First-principles data

Within r²SCAN+D3(BJ), platinum silver bromide (PtAgBr6) (space group C2/m) is found to have a formation enthalpy of -0.49 eV per atom.

Within r²SCAN+D3(BJ)-ATM, strontium ruthenium zinc oxide (Sr2RuZnO6) (space group I4/m) is found to have a volume of 12.1 A^3/atom.

A 2D form of Sn2SeTe (+2% biaxial strain in its plane) was studied in r²SCAN, where its E_vac − E_CBM equals 3.39 eV.

intermetallic PtAg3 (space group P63/mmc) (started as P63/mmc) was studied in r²SCAN+SOC, where its volume equals 18.2 A^3/atom.